Relaxed structures from a DFT study of O on As's site near the interface of Al2O3 on As-terminated In0.5Ga0.5As(001)

They can include metastable forms and reference structures, such as a clean host or a free molecule. Learned potentials proposed many of the starting structures, and made any amorphous part.

A periodic cell (Al116As111Ga48H8In48O163, net moment 1 μB), relaxed in HSE06:
494
Lattice="11.849 11.7451 0 -11.849 11.7451 0 -0.5169 -0.4714 31.2563" pbc="T T T"
As 4.146 4.747 0.206
As -10.912 12.513 0.239
As 0.928 12.489 0.223
As -3.922 13.817 0.237
As 7.934 13.811 0.245
As 4.153 16.48 0.208
As -3.726 7.739 0.284
As -3.745 19.495 0.281
As -1.203 4.845 0.404
H 5.246 5.784 0.388
As -1.198 16.614 0.398
H 5.256 17.513 0.388
As 0.661 6.511 0.493
As 0.67 18.275 0.493
As -8.377 9.372 0.643
As 3.451 9.369 0.634
As -2.25 9.699 0.65
As 9.572 9.708 0.673
In -0.042 14.525 1.543
In -0.044 2.786 1.592
In -6.051 8.735 1.563
In 5.776 8.742 1.558
Ga -9.187 11.498 1.614
Ga 2.653 11.493 1.615
Ga -3.333 11.758 1.747
In -6.135 14.716 1.666
In 5.728 14.704 1.681
Ga 8.492 11.76 1.788
Ga 2.618 5.742 1.908
Ga -2.836 5.939 1.886
In -0.144 8.627 1.877
Ga 2.63 17.49 1.9
Ga -2.85 17.697 1.875
In -0.16 20.379 1.88
As -7.735 13.089 3.015
As 4.114 13.078 3.021
As -4.466 4.419 3.126
As 10.078 13.15 3.124
As -1.78 13.172 3.081
As -4.481 16.176 3.11
As 4.176 7.221 3.187
As -4.592 10.187 3.223
As 7.19 10.198 3.249
As 4.196 18.956 3.189
As 1.404 4.172 3.337
As 1.386 10.154 3.307
As 1.412 15.887 3.282
As 1.393 21.894 3.3
As -1.694 7.312 3.518
As -1.72 19.067 3.514
In -6.198 11.686 4.634
In -0.288 11.663 4.63
Ga -3.171 14.599 4.58
Ga 8.687 14.589 4.607
In 5.706 5.744 4.69
Ga 2.803 8.664 4.696
In 11.584 11.627 4.67
In 5.585 11.678 4.711
Ga -9.006 14.494 4.691
Ga 2.851 14.505 4.673
In 5.729 17.484 4.704
Ga 2.803 20.399 4.685
In -0.12 5.726 4.843
Ga -3.172 8.771 4.793
Ga 8.625 8.774 4.781
In -0.134 17.419 4.757
As -7.716 10.172 6.141
As -10.429 13.041 6.128
As -4.54 13.124 6.074
As 1.372 13.095 6.081
As 7.306 13.106 6.1
As -1.846 16.028 6.141
As 4.17 4.232 6.17
As -1.808 4.254 6.175
As -4.545 7.242 6.175
As 7.25 7.254 6.177
As -1.775 10.226 6.217
As 4.012 10.189 6.235
As 10.034 10.198 6.208
As 4.177 15.971 6.171
As 1.447 18.936 6.172
As 1.471 7.273 6.263
In -0.168 2.78 7.601
Ga 2.804 5.71 7.643
Ga -3.122 5.8 7.624
In -6.124 8.721 7.641
Ga -9.085 11.595 7.638
Ga -3.179 11.686 7.595
Ga 8.662 11.661 7.626
In -6.087 14.535 7.647
In -0.203 14.572 7.562
Ga -3.196 17.524 7.615
Ga 2.791 17.458 7.617
In -0.188 20.415 7.612
In 5.671 8.725 7.66
In -0.009 8.928 7.718
Ga 2.462 11.557 7.683
In 5.724 14.492 7.662
O 1.076 10.618 8.613
As -1.754 13.079 9.043
As -4.515 4.294 9.088
As 1.41 4.257 9.082
As 4.133 7.176 9.106
As -1.686 7.304 9.075
As -10.444 10.125 9.104
As -4.497 10.183 9.08
As 7.315 10.176 9.094
As 4.052 12.985 9.082
As -7.693 13.057 9.104
As 10.065 13.086 9.074
As -4.507 16.023 9.104
As 1.403 16.007 9.065
As 4.143 18.939 9.067
As -1.805 18.965 9.089
In -0.024 11.519 10.278
In -0.198 -0.134 10.549
Ga -3.14 2.813 10.531
In -0.221 5.7 10.549
Ga -3.114 8.712 10.549
Ga -3.099 14.548 10.524
Ga 2.791 14.545 10.53
In -0.22 17.454 10.532
Ga 2.774 20.368 10.55
Ga 2.786 2.797 10.551
In 5.712 5.718 10.592
Ga 2.714 8.519 10.634
Ga 8.685 8.709 10.569
In -6.081 11.606 10.59
In 5.71 11.593 10.592
In 5.714 17.487 10.563
As -1.633 10.164 11.926
As 1.406 13.034 11.904
As -1.772 4.203 12.046
As -4.522 7.226 11.988
As 4.171 10.011 11.994
As -7.656 10.057 11.989
As 10.075 10.167 12.045
As -10.466 13.116 11.998
As -4.454 13.122 12.009
As 7.34 13.125 12.005
As -1.753 15.95 12.04
As 4.135 15.993 12.045
As 1.367 18.907 12.001
As -4.541 18.955 12.017
As 4.147 4.22 12.076
As 1.37 7.051 12.096
Ga -9.047 11.587 13.314
Ga 2.807 11.558 13.308
Ga -3.19 5.704 13.405
Ga -3.003 11.7 13.422
Ga -3.182 17.439 13.413
In -0.169 8.631 13.491
Ga 8.744 11.716 13.488
In -0.15 14.469 13.53
In -6.027 14.553 13.548
In 5.79 14.576 13.54
Ga 2.68 17.41 13.484
In -0.186 20.396 13.492
In -0.168 2.779 13.604
Ga 2.69 5.581 13.569
In -6.081 8.634 13.568
In 5.753 8.616 13.603
As -10.423 10.238 14.812
As -4.382 10.244 14.836
As 1.434 10.22 14.818
As -7.687 12.982 14.801
As 4.142 12.988 14.786
As -1.862 7.133 14.862
As 7.405 10.25 14.9
As -1.867 18.883 14.863
As 4.024 18.87 14.92
As -4.541 4.406 15.044
As 4.021 7.095 14.956
As -1.722 1.326 15.143
As -1.687 13.063 15.123
As 1.384 15.946 15.093
As -4.527 16.14 15.056
As 1.387 4.174 15.2
Ga -3.05 8.76 16.303
Ga 2.854 8.841 16.291
Ga 8.792 8.765 16.315
Ga -8.987 8.864 16.271
In -6.161 11.524 16.324
In 5.621 11.533 16.367
Ga 2.786 14.264 16.41
Ga -3.151 2.925 16.462
In -0.318 5.774 16.481
Ga -9.052 14.21 16.459
Ga -3.121 14.662 16.455
In -0.312 17.509 16.451
In 5.53 5.697 16.586
In -11.931 11.497 16.609
In -0.065 11.497 16.604
In 5.521 17.468 16.558
As -5.258 7.973 17.501
As 0.743 7.97 17.499
As 6.582 7.964 17.514
As 0.757 19.705 17.475
H -3.381 12.064 17.732
H 8.419 12.072 17.736
As -7.14 9.607 17.833
As -9.716 12.256 17.806
As 2.138 12.31 17.782
As -4.497 13.092 17.751
As 7.311 13.108 17.76
As -7.265 15.23 17.785
As 4.569 15.268 17.75
As -1.196 9.459 17.909
As 4.691 9.583 17.865
As -1.187 21.187 17.913
As -1.861 4.507 18.248
As -1.847 16.253 18.24
H 1.058 7.671 18.95
H 1.076 19.397 18.924
Al 3.013 3.954 19.446
Al 3.016 15.699 19.442
O -2.235 11.505 19.744
O 9.609 11.505 19.736
O 1.412 4.664 19.754
O -4.966 5.905 19.827
O 1.416 16.409 19.757
O -4.962 17.646 19.831
Al -0.163 3.747 19.863
Al -4.929 7.849 19.9
Al 6.922 7.846 19.908
Al -0.158 15.493 19.864
O -0.002 1.96 19.961
Al -3.211 5.715 19.974
O 0.002 13.706 19.962
Al -3.206 17.459 19.972
Al -10.28 12.791 20.085
Al 1.573 12.795 20.075
O -4.903 9.62 20.187
O 6.947 9.617 20.191
Al -4.373 13.486 20.181
Al 7.465 13.489 20.186
O -7.315 12.105 20.313
O 4.528 12.099 20.318
O -3.071 7.49 20.398
O -3.069 19.233 20.4
Al -1.447 1.052 20.498
O -2.717 2.334 20.521
Al -3.51 10.673 20.512
Al 8.337 10.675 20.511
Al -1.44 12.797 20.502
O -2.709 14.08 20.522
O 3.827 5.17 20.56
Al -6.212 10.829 20.623
Al 5.632 10.822 20.621
O 3.829 16.912 20.561
Al -7.337 13.72 20.741
O -9.101 14.243 20.66
O 2.754 14.242 20.652
O -5.732 14.538 20.706
O 6.101 14.538 20.71
Al 4.504 13.709 20.763
Al -6.369 5.754 20.875
Al 5.482 5.751 20.877
O -4.713 11.914 20.944
O 7.13 11.913 20.944
Al 2.137 5.843 21.045
Al 2.139 17.587 21.045
O -6.394 7.52 21.084
O 5.458 7.516 21.09
O -10.723 11.628 21.294
O 1.128 11.623 21.277
O 2.638 7.522 21.408
O 2.64 19.267 21.409
O -0.697 3.864 21.589
O -3.101 4.96 21.602
O 0.399 6.385 21.602
O -0.692 15.61 21.591
O -3.095 16.706 21.601
O 0.4 18.131 21.602
Al -2.01 8.25 21.661
Al -2.01 19.996 21.662
O -0.31 8.885 21.847
O -2.714 9.879 21.878
O 9.137 9.881 21.875
O -0.309 20.63 21.851
Al -2.509 3.324 22.013
Al -7.702 8.324 22.009
Al 4.147 8.321 22.009
O -7.109 10.042 22.013
O 4.739 10.039 22.015
Al -2.505 15.069 22.014
O -1.352 0.744 22.278
O -1.346 12.49 22.281
O -5.602 5.13 22.402
Al 1.084 7.852 22.387
Al 0.642 10.4 22.365
O -5.598 16.872 22.403
Al 1.086 19.596 22.387
Al 0.641 22.143 22.372
O 1.999 4.76 22.496
O -7.422 14.404 22.488
O 4.421 14.401 22.499
Al -5.659 15.07 22.457
Al 6.185 15.074 22.46
O 1.999 16.509 22.501
Al 0.201 4.981 22.629
O 7.8 14.3 22.649
Al 0.2 16.73 22.631
Al 2.721 3.19 22.715
O -4.043 14.3 22.651
Al 2.722 14.944 22.735
Al -3.92 5.892 22.919
Al -3.917 17.637 22.917
O -2.581 7.17 22.985
O -9.922 9.398 23.031
O 1.926 9.399 23.029
O -2.581 18.917 22.985
Al -2.117 10.853 23.223
Al 9.731 10.856 23.222
Al -0.427 1.847 23.323
O 1.246 2.43 23.294
Al -0.425 13.594 23.327
O 1.249 14.174 23.3
Al -7.054 10.981 23.578
Al 4.794 10.98 23.579
O -1.739 3 23.668
O -7.743 7.727 23.715
O 4.104 7.726 23.715
O -1.735 14.748 23.67
O -0.443 10.729 23.821
O -5.953 12.494 23.752
O 5.895 12.493 23.755
O -0.446 22.475 23.823
O -3.378 11.769 24.018
O 8.47 11.771 24.019
Al -4.374 13.23 24.017
Al 7.474 13.232 24.019
O 1.24 7.296 24.084
O -8.306 12.261 24.113
O 3.543 12.261 24.116
O 1.242 19.041 24.086
O -4.763 7.039 24.242
O -4.764 18.782 24.243
O -0.398 5.169 24.315
O -5.725 14.9 24.31
O 6.122 14.9 24.312
O -0.396 16.917 24.317
O -3.526 4.854 24.383
O -5.722 10.008 24.37
O 6.127 10.007 24.37
Al -7.209 13.69 24.429
Al 4.641 13.688 24.435
O -3.524 16.6 24.381
O -2.809 9.438 24.518
O 9.039 9.438 24.517
O 3.227 3.295 24.6
Al -3.048 7.716 24.622
Al -9.268 8.569 24.557
Al 2.579 8.57 24.554
O 3.228 15.042 24.61
Al -3.049 19.461 24.623
Al -6.461 7.181 24.785
Al 5.386 7.181 24.784
O -8.086 9.97 24.847
O 3.763 9.97 24.847
Al -1.883 4.286 24.893
Al -1.882 16.034 24.894
O -0.014 1.398 24.995
Al -4.143 10.449 24.956
Al 7.706 10.449 24.955
O -0.015 13.143 25
Al -5.169 4.641 25.097
Al -5.169 16.389 25.091
Al 1.538 2.392 25.192
Al 1.536 14.135 25.201
O 5.105 5.476 25.255
Al 0.823 6.085 25.317
O 5.107 17.221 25.259
Al 0.823 17.833 25.321
Al -11.973 11.465 25.397
Al -0.125 11.463 25.395
Al 3.025 11.45 25.668
Al -8.825 11.451 25.666
Al 3.594 4.608 25.797
O -3.95 13.415 25.808
O 7.898 13.414 25.811
Al 3.596 16.356 25.804
O 2.479 5.901 25.937
O -10.491 10.745 25.941
O 1.358 10.744 25.937
O 2.479 17.647 25.942
O -2.275 6.986 25.958
Al -6.534 9.844 25.988
Al 5.316 9.843 25.988
O -2.273 18.734 25.959
O 0.995 3.684 26.226
O 0.994 15.427 26.233
O -6.525 8.087 26.315
O 5.324 8.086 26.315
O 2.226 8.437 26.309
O -9.385 13.049 26.271
O 2.465 13.048 26.276
O -6.909 13.726 26.254
O 4.942 13.725 26.259
O 2.228 20.182 26.312
O -1.985 3.452 26.444
O -1.985 15.198 26.445
O -1.518 11.797 26.483
O 10.334 11.799 26.486
Al -2.327 1.669 26.607
O -4.742 10.245 26.591
O 7.108 10.245 26.591
Al -2.326 13.414 26.604
Al -5.295 14.092 26.748
O -5.03 15.854 26.741
O 6.819 15.85 26.746
Al 6.555 14.088 26.757
O 0.303 6.705 26.903
O -7.432 11.111 26.87
O 4.419 11.11 26.871
O 0.303 18.452 26.907
Al -1.254 7.547 27.239
Al -1.254 19.296 27.242
O -0.702 9.249 27.265
Al 1.139 9.554 27.337
O -0.699 20.996 27.269
Al 1.142 21.301 27.342
O 3.507 3.856 27.443
O 3.51 15.6 27.448
Al 2.152 6.986 27.465
Al -8.35 13.782 27.525
Al 3.5 13.782 27.531
Al 2.151 18.731 27.47
Al 1.113 3.657 27.964
Al -6.641 7.616 28.05
Al 5.207 7.617 28.05
Al -1.22 10.824 27.986
Al 10.632 10.826 27.989
Al 1.111 15.402 27.97
O 3.834 6.528 28.246
O 3.835 18.272 28.249
Al -2.155 3.711 28.3
Al -5.091 4.847 28.346
Al -4.161 10.02 28.254
Al 7.69 10.02 28.253
Al -2.157 15.457 28.299
Al -5.093 16.593 28.342
O -2.475 1.938 28.372
O -5.261 6.58 28.434
O 6.589 6.582 28.434
O -3.456 8.467 28.394
O 8.398 8.469 28.393
O -11.381 11.125 28.385
O 0.467 11.122 28.376
O -2.476 13.683 28.37
O -4.952 13.776 28.413
O 6.898 13.774 28.422
O 1.855 2.13 28.606
O 1.785 8.448 28.649
Al -7.097 11.223 28.633
Al 4.754 11.221 28.634
O 1.855 13.874 28.61
O -0.491 4.103 28.67
O 1.686 5.286 28.698
O -2.802 11.12 28.705
O 9.049 11.12 28.707
O -0.494 15.848 28.673
O 1.685 17.03 28.703
O 1.788 20.195 28.654
O -3.384 4.914 28.755
O -1.505 6.756 28.828
O -7.138 9.158 28.778
O 4.709 9.158 28.779
O -3.387 16.659 28.755
O -1.508 18.502 28.829
O -7.397 13.084 28.888
O 4.455 13.083 28.893
Al 3.614 4.891 28.965
O -5.302 11.18 28.999
O 6.548 11.177 29.001
Al 3.616 16.635 28.97
Al -3.409 6.86 29.103
Al -3.41 18.607 29.101
O -8.866 11.041 29.18
O 2.982 11.041 29.175
Al -3.858 12.555 29.193
Al 7.992 12.552 29.199
O -6.428 15.842 29.206
O 5.425 15.841 29.211
Al -0.083 5.729 29.337
Al -10.291 12.207 29.348
Al 1.556 12.202 29.343
Al -0.087 17.474 29.342
Al -8.78 9.281 29.583
Al 3.065 9.281 29.578
Al -6.182 14.099 29.683
Al 5.668 14.099 29.692
H -2.365 9.44 30.473
H 9.43 9.491 30.495

A periodic cell (Al116As111Ga48H8In48O163, charge -1), relaxed in HSE06:
494
Lattice="11.849 11.7451 0 -11.849 11.7451 0 -0.5169 -0.4714 31.2563" pbc="T T T"
As 4.146 4.745 0.211
As -10.907 12.523 0.242
As 0.931 12.492 0.228
As -3.911 13.816 0.24
As 7.936 13.814 0.243
As 4.164 16.488 0.204
As -3.704 7.749 0.29
As -3.746 19.498 0.28
As -1.184 4.86 0.414
H 5.251 5.775 0.392
As -1.193 16.602 0.403
H 5.271 17.517 0.376
As 0.677 6.527 0.508
As 0.668 18.279 0.489
As -8.349 9.375 0.646
As 3.448 9.369 0.638
As -2.226 9.705 0.661
As 9.569 9.711 0.674
In -0.03 2.799 1.607
In 5.767 8.737 1.574
In -6.02 8.75 1.589
Ga -9.183 11.492 1.61
Ga 2.641 11.486 1.635
In -0.047 14.511 1.572
In -6.13 14.706 1.667
In 5.735 14.708 1.694
Ga -3.316 11.755 1.776
Ga 8.494 11.764 1.796
Ga 2.627 5.746 1.927
Ga -2.818 5.953 1.901
In -0.132 8.631 1.917
Ga 2.64 17.512 1.888
Ga -2.849 17.691 1.869
In -0.164 20.381 1.882
As -7.728 13.071 3.006
As 4.117 13.082 3.021
As -4.454 4.426 3.128
As -1.752 13.135 3.125
As 10.085 13.153 3.124
As -4.473 16.165 3.106
As 4.177 7.228 3.211
As 4.208 18.965 3.188
As -4.543 10.173 3.257
As 1.388 10.167 3.343
As 7.186 10.205 3.252
As 1.422 15.913 3.264
As 1.396 21.891 3.298
As 1.408 4.183 3.36
As -1.691 7.319 3.546
As -1.726 19.067 3.509
In -6.179 11.675 4.627
Ga -3.164 14.58 4.579
Ga 8.699 14.595 4.613
In 5.712 5.728 4.688
Ga 2.796 8.67 4.738
In -0.336 11.576 4.743
In 11.584 11.624 4.671
In 5.577 11.678 4.726
Ga -9 14.472 4.679
Ga 2.857 14.535 4.651
In 5.75 17.505 4.708
Ga 2.812 20.402 4.686
Ga 8.617 8.771 4.78
In -0.133 17.424 4.752
In -0.11 5.753 4.883
Ga -3.073 8.825 4.901
As 1.363 13.145 6.027
As -7.701 10.165 6.142
As -10.427 13.031 6.128
As -4.505 13.085 6.073
As 7.309 13.112 6.097
As -1.851 16.038 6.13
As -1.799 4.252 6.185
As -4.517 7.248 6.178
As 7.237 7.258 6.175
As 10.028 10.195 6.206
As -7.643 15.917 6.15
As 4.187 15.988 6.159
As 1.449 18.94 6.168
As 1.483 7.278 6.31
As 3.996 10.225 6.269
As -1.586 10.049 6.434
Ga -3.105 11.603 7.535
In -0.202 14.586 7.55
In -0.158 2.778 7.609
Ga 2.845 5.67 7.585
Ga -3.1 5.812 7.639
In -6.1 8.715 7.646
Ga -9.076 11.586 7.633
Ga 8.652 11.657 7.626
In -6.057 14.489 7.641
Ga -3.203 17.526 7.607
Ga 2.797 17.464 7.613
In -0.191 20.413 7.609
In 5.642 8.715 7.667
Ga 2.491 11.73 7.677
In 5.753 14.533 7.655
In 0.604 8.774 8.395
O 1.107 10.916 8.643
As -1.801 13.118 9.004
As -4.5 4.307 9.096
As 1.415 4.264 9.079
As 4.162 7.099 9.094
As -1.655 7.303 9.057
As -10.444 10.121 9.102
As -4.475 10.179 9.079
As 7.297 10.171 9.09
As -7.689 13.045 9.106
As 4.091 13.062 9.09
As 10.06 13.078 9.072
As -4.509 16.015 9.094
As 1.401 16.02 9.062
As 4.148 18.941 9.066
As -1.813 18.965 9.084
In -0.057 11.672 10.279
Ga 2.485 8.382 10.413
Ga 2.779 2.794 10.538
Ga -3.084 8.693 10.528
In 11.645 11.603 10.546
Ga 8.68 14.525 10.531
Ga -3.11 14.555 10.514
Ga 2.797 14.583 10.542
In -0.228 17.457 10.53
Ga 2.774 20.364 10.548
In -0.285 5.652 10.561
In 5.723 5.686 10.593
In -6.125 5.753 10.566
Ga 8.67 8.706 10.559
In 5.648 11.55 10.585
In -6.069 11.589 10.58
As 4.004 9.932 11.841
As -1.606 10.176 11.897
As 1.409 13.087 11.931
As -4.51 7.23 11.991
As -7.654 10.051 11.989
As 10.063 10.16 12.041
As -10.466 13.105 11.994
As -4.449 13.112 12.005
As 7.296 13.088 11.992
As -1.766 15.955 12.038
As 1.361 18.907 12.003
As -4.556 18.953 12.009
As -1.808 4.147 12.066
As 4.145 4.198 12.08
As 1.347 6.971 12.102
As 4.141 16.018 12.06
Ga 2.788 11.523 13.26
Ga -9.049 11.577 13.311
Ga -3.201 5.688 13.403
Ga -2.988 11.682 13.402
Ga -3.196 17.443 13.406
In -0.161 8.61 13.455
In 5.644 8.624 13.494
Ga 8.713 11.699 13.475
In -6.028 14.533 13.542
In -0.159 14.496 13.545
In 5.777 14.561 13.535
Ga 2.675 17.42 13.494
In -0.196 20.395 13.491
In -0.177 2.749 13.607
Ga 2.678 5.551 13.573
In -6.08 8.626 13.567
As -1.865 7.126 14.847
As -10.431 10.236 14.814
As -4.378 10.239 14.831
As 1.424 10.206 14.804
As 7.341 10.218 14.84
As -7.689 12.969 14.805
As 4.123 12.958 14.76
As 4.003 7.085 14.945
As -1.877 18.876 14.859
As 4.017 18.877 14.934
As -4.555 4.392 15.046
As -4.534 16.132 15.049
As -1.744 1.304 15.139
As -1.689 13.057 15.117
As 1.382 15.957 15.11
As 1.377 4.148 15.205
Ga -3.051 8.749 16.293
Ga 2.843 8.833 16.282
Ga 8.748 8.758 16.276
Ga -8.999 8.868 16.283
In -6.157 11.512 16.319
In 5.608 11.517 16.346
Ga 2.779 14.241 16.399
Ga -3.127 14.652 16.442
Ga -3.163 2.909 16.455
In -0.325 5.767 16.468
Ga -9.056 14.196 16.461
In -0.321 17.514 16.457
In 5.526 5.697 16.567
In -11.947 11.494 16.606
In -0.071 11.484 16.593
In 5.514 17.458 16.558
As -5.262 7.965 17.501
As 0.734 7.963 17.492
As 6.569 7.96 17.512
As 0.729 19.719 17.48
H -3.385 12.062 17.735
H 8.411 12.051 17.726
As -4.501 13.09 17.749
As 4.56 15.25 17.746
As -7.14 9.605 17.843
As -9.728 12.245 17.809
As 2.129 12.297 17.782
As 7.302 13.087 17.752
As -7.271 15.229 17.784
As -1.206 9.45 17.906
As 4.679 9.579 17.863
As -1.234 21.191 17.887
As -1.866 4.504 18.245
As -1.852 16.251 18.244
H 1.051 7.663 18.942
H 1.028 19.417 18.934
Al 3.01 3.957 19.445
Al 3.012 15.699 19.437
O -2.236 11.508 19.747
O 9.608 11.511 19.739
O 1.411 4.667 19.755
O -4.965 5.905 19.827
O 1.414 16.411 19.756
O -4.962 17.648 19.831
Al -0.166 3.751 19.861
Al -4.928 7.848 19.898
Al 6.922 7.846 19.904
Al -0.161 15.496 19.864
O -0.002 1.963 19.964
Al -3.21 5.715 19.972
O 0 13.709 19.965
Al -3.206 17.459 19.972
Al -10.281 12.792 20.086
Al 1.57 12.795 20.073
O -4.901 9.619 20.188
O 6.947 9.618 20.189
Al -4.372 13.486 20.176
Al 7.466 13.485 20.175
O -7.319 12.108 20.316
O 4.526 12.101 20.317
O -3.071 7.489 20.4
O -3.069 19.234 20.4
Al -1.448 1.057 20.5
O -2.719 2.336 20.521
Al -3.511 10.674 20.512
Al 8.337 10.675 20.509
Al -1.44 12.8 20.504
O -2.71 14.082 20.524
O 3.827 5.173 20.56
Al -6.218 10.827 20.612
Al 5.631 10.823 20.616
O 3.829 16.913 20.555
Al -7.336 13.726 20.736
O -9.103 14.246 20.664
O 2.752 14.244 20.654
O -5.729 14.54 20.706
O 6.107 14.538 20.707
Al 4.507 13.714 20.753
Al -6.368 5.754 20.874
Al 5.482 5.752 20.877
O -4.717 11.914 20.939
O 7.129 11.913 20.942
Al 2.137 5.846 21.044
Al 2.14 17.588 21.043
O -6.393 7.519 21.084
O 5.459 7.517 21.09
O -10.725 11.63 21.297
O 1.126 11.626 21.279
O 2.639 7.525 21.408
O 2.641 19.268 21.408
O -0.698 3.868 21.589
O -3.101 4.962 21.603
O 0.399 6.388 21.603
O -0.693 15.612 21.593
O -3.096 16.707 21.603
O 0.401 18.132 21.603
Al -2.011 8.252 21.661
Al -2.01 19.998 21.662
O -0.31 8.888 21.848
O -2.713 9.881 21.878
O 9.138 9.884 21.875
O -0.308 20.631 21.851
Al -2.509 3.326 22.014
Al -7.7 8.324 22.008
Al 4.149 8.324 22.008
O -7.109 10.043 22.011
O 4.74 10.041 22.014
Al -2.505 15.071 22.016
O -1.352 0.747 22.28
O -1.346 12.492 22.283
O -5.602 5.13 22.401
Al 1.086 7.855 22.386
Al 0.641 10.403 22.367
O -5.598 16.873 22.403
Al 1.088 19.597 22.388
Al 0.641 22.144 22.374
O 2 4.763 22.495
O -7.421 14.407 22.485
O 4.424 14.403 22.493
Al -5.658 15.071 22.457
Al 6.187 15.074 22.457
O 2.002 16.51 22.499
Al 0.201 4.983 22.628
Al 0.203 16.73 22.631
Al 2.722 3.192 22.709
O -4.042 14.301 22.655
O 7.802 14.302 22.652
Al 2.723 14.943 22.725
Al -3.919 5.895 22.918
Al -3.918 17.639 22.918
O -2.579 7.172 22.986
O -9.922 9.399 23.032
O 1.926 9.403 23.028
O -2.58 18.919 22.985
Al -2.117 10.855 23.224
Al 9.731 10.861 23.22
Al -0.425 1.85 23.324
O 1.247 2.435 23.293
Al -0.424 13.597 23.327
O 1.25 14.178 23.298
Al -7.053 10.983 23.576
Al 4.796 10.982 23.578
O -1.736 3.004 23.669
O -7.741 7.728 23.715
O 4.106 7.729 23.714
O -1.734 14.75 23.672
O -0.444 10.731 23.823
O -5.952 12.496 23.754
O 5.897 12.496 23.756
O -0.446 22.476 23.824
O -3.378 11.771 24.02
O 8.47 11.774 24.02
Al -4.374 13.233 24.021
Al 7.474 13.235 24.021
O 1.244 7.299 24.082
O -8.305 12.263 24.113
O 3.544 12.264 24.115
O 1.244 19.042 24.085
O -4.762 7.041 24.241
O -4.763 18.786 24.241
O -0.396 5.173 24.314
O -5.725 14.902 24.31
O 6.123 14.902 24.311
O -0.395 16.918 24.317
O -3.524 4.856 24.383
O -5.721 10.01 24.37
O 6.128 10.009 24.369
Al -7.209 13.693 24.43
Al 4.642 13.691 24.435
O -3.524 16.603 24.383
O -2.808 9.439 24.518
O 9.04 9.441 24.516
O 3.229 3.296 24.601
Al -3.046 7.717 24.623
Al -9.267 8.571 24.558
Al 2.581 8.573 24.555
O 3.23 15.044 24.606
Al -3.049 19.464 24.622
Al -6.46 7.182 24.784
Al 5.387 7.183 24.784
O -8.085 9.972 24.846
O 3.765 9.973 24.845
Al -1.88 4.29 24.894
Al -1.881 16.036 24.897
O -0.008 1.398 24.994
Al -4.142 10.45 24.957
Al 7.707 10.452 24.955
O -0.009 13.144 24.997
Al -5.167 4.641 25.096
Al -5.169 16.388 25.094
Al 1.542 2.394 25.193
Al 1.541 14.138 25.198
O 5.107 5.478 25.256
Al 0.825 6.09 25.315
O 5.109 17.223 25.258
Al 0.825 17.834 25.322
Al -11.971 11.467 25.398
Al -0.123 11.466 25.398
Al -8.822 11.454 25.667
Al 3.027 11.453 25.668
Al 3.595 4.61 25.799
O -3.95 13.416 25.811
O 7.899 13.417 25.812
Al 3.597 16.357 25.803
O 2.481 5.903 25.936
O -10.489 10.747 25.941
O 1.361 10.746 25.936
O 2.481 17.649 25.941
O -2.272 6.988 25.958
Al -6.532 9.845 25.99
Al 5.317 9.846 25.988
O -2.27 18.736 25.955
O 0.996 3.684 26.228
O 0.998 15.431 26.23
O -6.523 8.087 26.314
O 5.325 8.089 26.314
O 2.23 8.439 26.309
O -9.381 13.052 26.272
O 2.468 13.051 26.275
O -6.907 13.729 26.255
O 4.944 13.729 26.258
O 2.229 20.184 26.314
O -1.982 3.455 26.446
O -1.984 15.201 26.447
O -1.515 11.802 26.485
O 10.337 11.803 26.487
Al -2.326 1.672 26.61
O -4.74 10.243 26.592
O 7.109 10.248 26.59
Al -2.327 13.417 26.61
O -5.03 15.855 26.744
O 6.823 15.854 26.746
Al -5.294 14.092 26.755
Al 6.556 14.092 26.76
O 0.305 6.713 26.895
O -7.428 11.114 26.869
O 4.421 11.113 26.87
O 0.303 18.457 26.904
Al -1.251 7.549 27.243
Al -1.255 19.299 27.242
O -0.699 9.252 27.266
Al 1.142 9.557 27.338
O -0.697 21 27.269
Al 1.145 21.303 27.345
O 3.508 3.859 27.446
O 3.51 15.603 27.448
Al 2.149 6.987 27.468
Al -8.349 13.785 27.53
Al 3.501 13.784 27.533
Al 2.153 18.731 27.474
Al 1.115 3.662 27.966
Al -1.216 10.827 27.989
Al 10.635 10.83 27.991
Al 1.116 15.407 27.968
Al -6.638 7.619 28.051
Al 5.206 7.619 28.05
O 3.834 6.529 28.246
O 3.839 18.274 28.247
Al -2.151 3.713 28.304
Al -5.086 4.853 28.346
Al -4.155 10.019 28.256
Al 7.692 10.021 28.253
Al -2.154 15.459 28.307
Al -5.092 16.597 28.344
O -2.472 1.94 28.374
O -5.256 6.586 28.436
O 6.589 6.585 28.43
O -3.444 8.468 28.39
O 8.402 8.47 28.387
O -11.378 11.126 28.386
O 0.471 11.127 28.375
O -2.472 13.686 28.375
O -4.949 13.776 28.418
O 6.901 13.773 28.422
O 1.858 2.132 28.606
O 1.787 8.452 28.649
Al -7.093 11.225 28.634
Al 4.755 11.222 28.635
O 1.857 13.877 28.609
O -0.488 4.102 28.675
O 1.684 5.292 28.698
O -2.799 11.122 28.705
O 9.051 11.122 28.706
O -0.489 15.851 28.67
O 1.687 17.038 28.697
O 1.792 20.198 28.656
O -3.38 4.916 28.758
O -1.498 6.755 28.831
O -7.136 9.162 28.774
O 4.708 9.161 28.778
O -3.386 16.662 28.756
O -1.508 18.503 28.827
O -7.391 13.087 28.89
O 4.458 13.085 28.892
Al 3.615 4.894 28.971
O -5.299 11.178 28.999
O 6.55 11.176 29.001
Al 3.622 16.638 28.971
Al -3.4 6.865 29.114
Al -3.409 18.611 29.105
O -8.864 11.044 29.178
O 2.984 11.044 29.176
Al -3.856 12.554 29.202
Al 7.994 12.553 29.203
O -6.426 15.845 29.207
O 5.43 15.842 29.204
Al 1.558 12.206 29.349
Al -0.087 17.478 29.343
Al -0.084 5.724 29.361
Al -10.289 12.21 29.353
Al -8.775 9.284 29.586
Al 3.065 9.284 29.583
Al -6.176 14.103 29.692
Al 5.672 14.102 29.695
H -2.333 9.447 30.485
H 9.43 9.499 30.498
